Simulation summary

We ran DFT-HSE06 on the complex formed by a Ge substitutional on Al and a Mg substitutional on Al in α-alumina (R-3c, #167) (charge +1, spin 1/2, about C1 symmetry, nucleus: O with 4 Al at 1.87 to 2.03 Å, 2.56 Å from the atom with the most spin) (remark: HSE06, which gave the structure, may spread the hole too far) and found that its ¹⁷O A<sub>iso</sub> is -13.3 MHz, its anisotropic part b of the ¹⁷O hyperfine interaction (A∥ = a<sub>iso</sub> + 2b) is -20.2 MHz, its site spin magnetisation (Voronoi-cell integration) is 0.116 electrons, its l = 0 projected spin population in the atom's PAW sphere is 0.003 electrons and its local p-channel spin population (PAW-sphere projection) is 0.103 electrons.
We ran r2SCAN on HSE06 geometries on an In substitutional on Zr in m-zirconia (charge +1, spin 1, about C1 symmetry, nucleus: O with 3 Zr at 2.10 to 2.17 Å and 1 O at 2.32 Å, 5.07 Å from the atom with the most spin) (remark: a lower, rearranged state exists; in a test radical the isotropic part was over 25% off the all-electron value) and found that its ¹⁷O A<sub>iso</sub> is -29.9 MHz and its anisotropic part b of the ¹⁷O hyperfine interaction (A∥ = a<sub>iso</sub> + 2b) is -24.5 MHz.
When the complex formed by an Al substitutional on Hf and an Al substitutional on Hf in orthorhombic HfO<sub>2</sub> (hafnium oxide) (Pca2<sub>1</sub>, #29) (charge -1, spin 1/2, about C1 symmetry, nucleus: O with 1 Al at 1.87 Å and 2 Hf at 2.15 to 2.26 Å, 2.85 Å from the atom with the most spin) is calculated with DD-PBE0 on HSE06 geometries (remark: this charge is never the stable one; the electron may be partly the host's own), the ¹⁷O A<sub>iso</sub> is -5.91 MHz, the anisotropic part b of the ¹⁷O hyperfine interaction (A∥ = a<sub>iso</sub> + 2b) is -5.70 MHz, the nuclear quadrupole coupling constant of ¹⁷O is 2.68 MHz and the site spin magnetisation (Voronoi-cell integration) is 0.032 electrons.
When the complex formed by an Al substitutional on Zr and an Al substitutional on Zr in HfZrO<sub>4</sub> (HZO) (Pc, #7) (polar orthorhombic phase, Hf and Zr in alternate (001) planes, charge -1, spin 1/2, about C1 symmetry, nucleus: O with 1 Al at 1.86 Å, 1 Hf at 2.14 Å and 1 Zr at 2.29 Å, 2.85 Å from the atom with the most spin) is calculated with DFT-HSE06 (remark: this charge is never the stable one), the ¹⁷O A<sub>iso</sub> is -6.33 MHz, the anisotropic part b of the ¹⁷O hyperfine interaction (A∥ = a<sub>iso</sub> + 2b) is -5.75 MHz, the nuclear quadrupole coupling constant of ¹⁷O is 2.58 MHz, the asymmetry parameter η is 0.88, the site spin magnetisation (Voronoi-cell integration) is 0.031 electrons and the l = 0 projected spin population in the atom's PAW sphere is 0.001 electrons.
When the complex formed by an Al substitutional on Mg and the H interstitial in MgO (magnesium oxide) (charge +1, spin 1/2, about Cs symmetry, nucleus: O with 1 H at 1.97 Å and 6 Mg at 2.06 to 2.18 Å, 1.97 Å from the atom with the most spin) is calculated with r2SCAN on HSE06 geometries (remark: this charge is never the stable one; in a test radical the isotropic part was over 25% off the all-electron value), the ¹⁷O A<sub>iso</sub> is -72.2 MHz and the anisotropic part b of the ¹⁷O hyperfine interaction (A∥ = a<sub>iso</sub> + 2b) is -16.9 MHz.
We ran r2SCAN on HSE06 geometries on Rh on Ga's site in β-Ga2O3 (C2/m) (charge +1, spin 1/2, on the Ga site with 6 O at a mean 2.00 Å, about Cs symmetry, nucleus: O with 2 Ga at 1.88 Å and 1 Rh at 1.93 Å, 1.93 Å from the atom with the most spin) (remark: in a test radical the isotropic part was over 25% off the all-electron value) and found that its ¹⁷O A<sub>iso</sub> is -25.8 MHz and its anisotropic part b of the ¹⁷O hyperfine interaction (A∥ = a<sub>iso</sub> + 2b) is -27.4 MHz.
We ran r2SCAN on HSE06 geometries on vanadium (V, which isn't a vacancy) on Sn's site in rutile SnO2 (P42/mnm) (charge 0, spin 1/2, about D2h symmetry, nucleus: O with 3 Sn at 2.05 to 2.07 Å, 3.8 Å from the atom with the most spin, mean of 4 alike) (remark: in a test radical the isotropic part was over 25% off the all-electron value) and found that its ¹⁷O A<sub>iso</sub> is -4.36 MHz and its anisotropic part b of the ¹⁷O hyperfine interaction (A∥ = a<sub>iso</sub> + 2b) is -0.60 MHz.